{"compound": "cubic La₃CePt₁₆In₄", "space_group": "P-43m, #215", "method": "MACE-MPA-0 (machine-learned potential)", "bulk modulus [GPa]": 148}
{"compound": "tetragonal La₃GaO", "space_group": "P4/mmm, #123", "method": "MACE-MPA-0 (machine-learned potential)", "remark": "doubtful: it relaxed to a cell whose proportions differ from the given one's by over 8%", "bulk modulus [GPa]": 59}
{"compound": "monoclinic gallium(II) sulfide (GaS)", "space_group": "C2/m, #12", "method": "r2SCAN+D3(BJ)", "bulk modulus [GPa]": 40, "expt.": "GaS (P63/mmc): bulk modulus = 37 GPa"}
{"compound": "monoclinic Ta₂V₄FeIr", "space_group": "Pm, #6", "method": "r2SCAN", "bulk modulus [GPa]": 240}
{"compound": "rhombohedral Hg₂Zn₃Se₂Te₃", "space_group": "R3m, #160", "method": "Stillinger-Weber (force field)", "bulk modulus [GPa]": 53}
{"compound": "rhombohedral HfTi₂C₂", "space_group": "R-3m, #166", "method": "SevenNet-l3i5 (machine-learned potential)", "bulk modulus [GPa]": 167}
{"compound": "rhombohedral Ir₄Ni", "space_group": "R-3m, #166", "method": "PET-OMat-S (machine-learned potential)", "bulk modulus [GPa]": 302}
{"compound": "tetragonal RhIn₄", "space_group": "P4/mmm, #123", "method": "LDA", "bulk modulus [GPa]": 77}
{"compound": "orthorhombic AlIn₃N₄", "space_group": "Amm2, #38", "method": "PBEsol", "bulk modulus [GPa]": 136}
{"compound": "monoclinic HfSn₂S₅Se", "space_group": "Cm, #8", "method": "PET-MAD-S 1.6+D3(BJ) (machine-learned potential)", "bulk modulus [GPa]": 36}
{"compound": "Ca9Te2SeC9", "space_group": "P-62m", "method": "PBEsol", "bulk modulus [GPa]": 59}
{"compound": "orthorhombic Hf₂ZrCrN₄", "space_group": "Pmmm, #47", "method": "PET-OMat-S (machine-learned potential)", "bulk modulus [GPa]": 253}
{"compound": "monoclinic Ni₂Cu₄SnSb₇", "space_group": "Pm, #6", "method": "PET-OMat-S (machine-learned potential)", "bulk modulus [GPa]": 79}
{"compound": "monoclinic NiAgZn₄", "space_group": "C2/m, #12", "method": "PBEsol", "bulk modulus [GPa]": 120}
{"compound": "monoclinic Al₆NAsSb₄", "space_group": "C2, #5", "method": "LDA", "bulk modulus [GPa]": 70}
{"compound": "tetragonal Ti₂NiPtGe₂", "space_group": "P-4m2, #115", "method": "LDA", "bulk modulus [GPa]": 174}
{"compound": "tetragonal CaPd₂Zn₂", "space_group": "I4/mmm, #139", "method": "PET-OMat-S (machine-learned potential)", "bulk modulus [GPa]": 73}
{"compound": "NiAuBi3", "space_group": "P21/m", "method": "MACE-MPA-0 (machine-learned potential)", "bulk modulus [GPa]": 47}
{"compound": "tetragonal V₂MoPd", "space_group": "P4/mmm, #123", "method": "PBEsol", "bulk modulus [GPa]": 219}
{"compound": "orthorhombic Nb₈Ir", "space_group": "Fmmm, #69", "method": "PET-OMAD-S (machine-learned potential)", "bulk modulus [GPa]": 172}
{"compound": "half-Heusler MnPtSn", "method": "PBEsol", "bulk modulus [GPa]": 120}
{"compound": "Ir8Pt", "space_group": "I4/mmm", "method": "MACE-MPA-0 (machine-learned potential)", "bulk modulus [GPa]": 410}
{"compound": "orthorhombic Mg₆Zn₂Se₅STe₂", "space_group": "Fmm2, #42", "method": "SevenNet-0 (machine-learned potential)", "bulk modulus [GPa]": 45}
{"compound": "orthorhombic Cs₂InBr₂Cl₃", "space_group": "Fmm2, #42", "method": "PBEsol", "bulk modulus [GPa]": 9}